First-principles data

| compound | system | functional | remark | result |
|---|---|---|---|---|
| bare Ru(0001) surface | H2 adsorbed on a full inhibitor layer of trimethoxy(propyl)silane (bound by Si(nPr)(OMe)3 → SiC6H15O3* + ½ H2; 1.9 per nm²), 1.57 nm² of surface per supercell | transition-state theory on r²SCAN+rVV10 | this method missed its lab check on layers' densities and losses; the adsorbed molecule has a nearly broken bond; the reference surface relaxed to a lower form | Arrhenius activation energy Ea,des for desorption of the intact molecule, T = 250 °C 0.33 eV; lg(A/s⁻¹) for desorption of the undissociated molecule, T = 250 °C 15.1; log10 of the molecular desorption rate constant in s⁻¹ at 150 °C 11.1; log10 of the molecular desorption rate constant in s⁻¹ at 250 °C 11.9; log10 of the molecular desorption rate constant in s⁻¹ at 350 °C 12.4; log10 of the molecular desorption rate constant in s⁻¹ at 450 °C 12.7 |
| amorphous SiO2 with 4.1 OH per nm², carrying the product of O-H* + Mo(cht)(CO)3 → O-Mo(CO)3(cht·H)* | H2 adsorbed, 1.45 nm² of surface per supercell | transition-state theory on optB88-vdW//r²SCAN+rVV10 | not checked against measurements; one patch of a glass that a learned potential made; the slab has a lower form | Arrhenius activation energy Ea,des for desorption of the intact molecule, T = 250 °C 0.09 eV; log10 of the molecular desorption rate constant in s⁻¹ at 150 °C 12.2; log10 of the molecular desorption rate constant in s⁻¹ at 250 °C 12.5; log10 of the molecular desorption rate constant in s⁻¹ at 350 °C 12.6; log10 of the molecular desorption rate constant in s⁻¹ at 450 °C 12.7 |
| amorphous Si3N4 surface with 4.3 NH2 nm⁻² and 4.3 NH nm⁻² | H2O adsorbed on a full inhibitor layer of HCOOH (bound by HCOOH + NH2* → CHO2* + NH3; 4.3 per nm²), 1.16 nm² of surface per supercell | transition-state theory on ωB97M-V//r²SCAN+rVV10 | r2SCAN+rVV10 missed its lab check on layers' densities and losses; one patch of a glass that a learned potential made; the slab has a lower form | Arrhenius activation energy Ea,des for desorption of the intact molecule, T = 250 °C 0.43 eV; log10 of the molecular desorption rate constant in s⁻¹ at 150 °C 10.5; log10 of the molecular desorption rate constant in s⁻¹ at 250 °C 11.5; log10 of the molecular desorption rate constant in s⁻¹ at 350 °C 12.1; log10 of the molecular desorption rate constant in s⁻¹ at 450 °C 12.5 |
| amorphous Ta2O5 film surface with an areal OH density of 4.7/nm² | H2 adsorbed on a full inhibitor layer of acetylacetone (enol) (bound by Hacac + OH* → C5H7O2* + H2O; 3.1 per nm²), 1.27 nm² of surface per supercell | transition-state theory on HSE06-D3(BJ)//r²SCAN+rVV10 | r2SCAN+rVV10 missed its lab check on layers' densities and losses; one patch of a glass that a learned potential made; the slab has a lower form | Arrhenius activation energy Ea,des for desorption of the intact molecule, T = 250 °C 0.03 eV; log10 of the molecular desorption rate constant in s⁻¹ at 150 °C 12.2; log10 of the molecular desorption rate constant in s⁻¹ at 250 °C 12.3; log10 of the molecular desorption rate constant in s⁻¹ at 350 °C 12.3; log10 of the molecular desorption rate constant in s⁻¹ at 450 °C 12.3 |
| amorphous Al2O3 film surface with an areal OH density of 7.2/nm² | MoO2Cl2 adsorbed on a full inhibitor layer of acetic acid (bound by AcOH + OH* → C2H3O2* + H2O; 5.4 per nm²), less one molecule per cell,, 1.11 nm² of surface per supercell | transition-state theory on optB88-vdW//r²SCAN+rVV10 | not checked against measurements; one patch of a glass that a learned potential made; the reference layer relaxed to a lower form; the slab has a lower form; with estimated vibrations | Arrhenius activation energy Ea,des for desorption of the intact molecule, T = 400 °C 1.13 eV; log10 of the molecular desorption rate constant in s⁻¹ at 250 °C 6.9; log10 of the molecular desorption rate constant in s⁻¹ at 400 °C 9.4; log10 of the molecular desorption rate constant in s⁻¹ at 550 °C 10.9 |
| clean TiN(100) | MoCl5 adsorbed, 1.16 nm² of surface per supercell | transition-state theory on r²SCAN+rVV10 | not checked against measurements | Arrhenius activation energy Ea,des for desorption of the intact molecule, T = 250 °C 6.46 eV; lg(A/s⁻¹) for desorption of the undissociated molecule, T = 250 °C 19.1; log10 of the molecular desorption rate constant in s⁻¹ at 150 °C -57.8; log10 of the molecular desorption rate constant in s⁻¹ at 250 °C -43.1; log10 of the molecular desorption rate constant in s⁻¹ at 350 °C -33.1; log10 of the molecular desorption rate constant in s⁻¹ at 450 °C -25.9 |
| amorphous HfO2 film surface with an areal OH density of 6.7/nm² | bis(ethylcyclopentadienyl)ruthenium adsorbed, 1.19 nm² of surface per supercell | transition-state theory on HSE06-D3(BJ)//r²SCAN+rVV10 | not checked against measurements; crowded by its periodic images; one patch of a glass that a learned potential made | Arrhenius activation energy Ea,des for desorption of the intact molecule, T = 250 °C 1.54 eV; log10 of the molecular desorption rate constant in s⁻¹ at 150 °C -0.7; log10 of the molecular desorption rate constant in s⁻¹ at 250 °C 2.8; log10 of the molecular desorption rate constant in s⁻¹ at 350 °C 5.2; log10 of the molecular desorption rate constant in s⁻¹ at 450 °C 6.8 |
| bare Co(0001) | tetrakis(dimethylamido)zirconium adsorbed, 0.84 nm² cell | transition-state theory on optB88-vdW//r²SCAN+rVV10 | not checked against measurements; crowded by its periodic images | Arrhenius activation energy Ea,des for desorption of the intact molecule, T = 250 °C 2.51 eV; log10 of the molecular desorption rate constant in s⁻¹ at 150 °C -6.9; log10 of the molecular desorption rate constant in s⁻¹ at 250 °C -1.2; log10 of the molecular desorption rate constant in s⁻¹ at 350 °C 2.7; log10 of the molecular desorption rate constant in s⁻¹ at 450 °C 5.4 |
| bare W(110) | tetrakis(dimethylamido)zirconium adsorbed on a full inhibitor layer of bis(dimethylamino)dimethylsilane (bound by SiMe2(NMe2)2 → SiC4H12N* + C2H6N*; 1.3 per nm²), less one molecule per cell,, 1.48 nm² cell | transition-state theory on r²SCAN+rVV10 | not checked against measurements; its electronic state is in doubt; with estimated vibrations | Arrhenius activation energy Ea,des for desorption of the intact molecule, T = 250 °C 2.61 eV; lg(A/s⁻¹) for desorption of the undissociated molecule, T = 250 °C 24.1; log10 of the molecular desorption rate constant in s⁻¹ at 150 °C -7.0; log10 of the molecular desorption rate constant in s⁻¹ at 250 °C -1.0; log10 of the molecular desorption rate constant in s⁻¹ at 350 °C 3.0 |
| Cu2O(100) with 5.6 bridging OH/nm² (model of native copper oxide) | butanethiol adsorbed, 1.43 nm² of surface per supercell | transition-state theory on optB88-vdW//r²SCAN+rVV10 | not checked against measurements | Arrhenius activation energy Ea,des for desorption of the intact molecule, T = 250 °C 0.73 eV; log10 of the molecular desorption rate constant in s⁻¹ at 150 °C 8.6; log10 of the molecular desorption rate constant in s⁻¹ at 250 °C 10.3; log10 of the molecular desorption rate constant in s⁻¹ at 350 °C 11.4; log10 of the molecular desorption rate constant in s⁻¹ at 450 °C 12.2 |
| bare Cu(111) surface | dichlorobis(cyclopentadienyl)hafnium adsorbed on a full inhibitor layer of butanethiol (bound by BuSH → C4H9S* + ½ H2; 6.1 per nm²), less one molecule per cell,, 1.48 nm² of surface per supercell | transition-state theory on r²SCAN+rVV10 | not checked against measurements; with estimated vibrations | Arrhenius activation energy Ea,des for desorption of the intact molecule, T = 250 °C 0.52 eV; lg(A/s⁻¹) for desorption of the undissociated molecule, T = 250 °C 17.6; log10 of the molecular desorption rate constant in s⁻¹ at 150 °C 11.4; log10 of the molecular desorption rate constant in s⁻¹ at 250 °C 12.6 |
| amorphous MoO3 with 4.1 OH per nm² (a model of molybdenum's native oxide) | (cyclopentadienyl)tris(dimethylamido)hafnium adsorbed, 1.46 nm² cell | transition-state theory on optB88-vdW//r²SCAN+rVV10 | not checked against measurements; an electron probably moves on adsorption; its electronic state is in doubt; one patch of a glass that a learned potential made | Arrhenius activation energy Ea,des for desorption of the intact molecule, T = 250 °C 1.26 eV; log10 of the molecular desorption rate constant in s⁻¹ at 150 °C 5.8; log10 of the molecular desorption rate constant in s⁻¹ at 250 °C 8.7; log10 of the molecular desorption rate constant in s⁻¹ at 350 °C 10.6; log10 of the molecular desorption rate constant in s⁻¹ at 450 °C 12.0 |
| hydroxylated m-ZrO2(-111), bridging OH coverage 4.5 nm⁻² | bis(ethylcyclopentadienyl)ruthenium adsorbed on a full inhibitor layer of butanethiol (bound by BuSH + OH* → C4H9S* + H2O; 3.0 per nm²), 1.33 nm² of surface per supercell | transition-state theory on ωB97M-V//r²SCAN+rVV10 | not checked against measurements; with estimated vibrations | Arrhenius activation energy Ea,des for desorption of the intact molecule, T = 250 °C 0.96 eV; log10 of the molecular desorption rate constant in s⁻¹ at 150 °C 6.8; log10 of the molecular desorption rate constant in s⁻¹ at 250 °C 9.0; log10 of the molecular desorption rate constant in s⁻¹ at 350 °C 10.5 |
| amorphous WO3 with 4.1 OH per nm² (a model of tungsten's native oxide) | H2O adsorbed on a full inhibitor layer of butanethiol (bound by BuSH + OH* → C4H9S* + H2O; 4.1 per nm²), 1.46 nm² cell | transition-state theory on rev-vdW-DF2//r²SCAN+rVV10 | r2SCAN+rVV10 missed its lab check on layers' densities and losses; one patch of a glass that a learned potential made | Arrhenius activation energy Ea,des for desorption of the intact molecule, T = 250 °C 0.37 eV; log10 of the molecular desorption rate constant in s⁻¹ at 150 °C 10.4; log10 of the molecular desorption rate constant in s⁻¹ at 250 °C 11.2; log10 of the molecular desorption rate constant in s⁻¹ at 350 °C 11.8; log10 of the molecular desorption rate constant in s⁻¹ at 450 °C 12.2 |
| bare Mo(110) | MoOF4 adsorbed on a full inhibitor layer of (dimethylamino)trimethylsilane (bound by SiMe3(NMe2) → SiC5H14N* + ½ H2; 2.0 per nm²), 1.54 nm² cell | transition-state theory on r²SCAN+rVV10 | not checked against measurements; the inhibitors move aside, over an unknown barrier; with estimated vibrations | Arrhenius activation energy Ea,des for desorption of the intact molecule, T = 400 °C 3.67 eV; lg(A/s⁻¹) for desorption of the undissociated molecule, T = 400 °C 17.2; log10 of the molecular desorption rate constant in s⁻¹ at 250 °C -18.2; log10 of the molecular desorption rate constant in s⁻¹ at 400 °C -10.3; log10 of the molecular desorption rate constant in s⁻¹ at 550 °C -5.3 |